## hexagonal ordered LiMg0.5Cd0.5 [P6_3/mmc, #194]
PBEsol results
formation energy per atom: -0.09 eV atom⁻¹

## Fe3Co8Pd [P2/m]
PBEsol results
formation energy per atom: 0.04 eV atom⁻¹

## monoclinic CoBi2VO6 [C2/c, #15]
PBE+U results
formation energy per atom: -1.82 eV atom⁻¹

## RbKH2 [P4/mmm]
PET-OMAD-S (machine-learned potential) results
formation energy per atom: -0.19 eV atom⁻¹

## CoNiIn2 [P4/mmm]
RPBE results
formation energy per atom: 0.05 eV atom⁻¹

## tetragonal GST124 [I-4m2, #119]
LAK results
remark: doubtful: it includes the strain energy of another functional's geometry
formation energy per atom: 0.15 eV atom⁻¹
experiment: GeSb2Te4 (layered tetradymite-like, R-3m): formation enthalpy -79.14 kJ/mol (298 K, silver-saturated, extrapolated from 455-505 K, EMF of galvanic cells)

## orthorhombic Ta5AlC6 [Pmmm, #47]
PBE results
formation energy per atom: -0.50 eV atom⁻¹

## tetragonal HfSnO4 [P-4m2, #115]
MACE-MPA-0 (machine-learned potential) results
formation energy per atom: -2.65 eV atom⁻¹

## monoclinic ordered PbI0.25Cl1.75 [Pm, #6]
PBE+D3(BJ) results
formation energy per atom: -1.25 eV atom⁻¹

## monoclinic Ni4Mg3Si3 [Pm, #6]
SevenNet-0 (machine-learned potential) results
formation energy per atom: -0.39 eV atom⁻¹

## monoclinic BaHgOSe [Pm, #6]
r²SCAN results
remark: doubtful: it includes the strain energy of another functional's geometry
formation energy per atom: -1.45 eV atom⁻¹

## trigonal SnTi3C2Ge2 [P3m1, #156]
PET-OMAD-S (machine-learned potential) results
formation energy per atom: 0.24 eV atom⁻¹

## monoclinic Cs2MnFeF8 [P2_1/c, #14]
PBE+U results
formation energy per atom: -2.90 eV atom⁻¹

## trigonal In2Ga2N3Sb [P3m1, #156]
PBE results
remark: doubtful: it includes the strain energy of another functional's geometry
formation energy per atom: -0.02 eV atom⁻¹

## orthorhombic La2PdCoSi4 [Amm2, #38]
PBEsol results
formation energy per atom: -0.77 eV atom⁻¹

## rhombohedral CoNiCu4 [R-3m, #166]
PBEsol results
formation energy per atom: 0.62 eV atom⁻¹

## B3NAs2 [P3m1]
PET-OMAD-S (machine-learned potential) results
formation energy per atom: 0.13 eV atom⁻¹

## rhombohedral NaHV2O6 [R3, #146]
vdW-DF-C09 results
formation energy per atom: -2.17 eV atom⁻¹

## hexagonal Sc2CuSiN4 [P-6m2, #187]
PBE results
formation energy per atom: -0.69 eV atom⁻¹

## orthorhombic CoRu3Si8 [Pmmm, #47]
PBE results
formation energy per atom: -0.30 eV atom⁻¹

## Co4NiSn10 [I4/mmm]
r²SCAN results
remark: doubtful: it includes the strain energy of another functional's geometry
formation energy per atom: -0.02 eV atom⁻¹

## rhombohedral gallium bismuthide [R-3m, #166]
MACE-MPA-0 (machine-learned potential) results
formation energy per atom: 0.13 eV atom⁻¹

## cubic MnPt2Al [Fm-3m, #225]
revPBE results
remark: doubtful: it includes the strain energy of another functional's geometry
formation energy per atom: -0.68 eV atom⁻¹

## orthorhombic CoPt2Si6 [Immm, #71]
optB86b-vdW results
remark: doubtful: it includes the strain energy of another functional's geometry
formation energy per atom: -0.43 eV atom⁻¹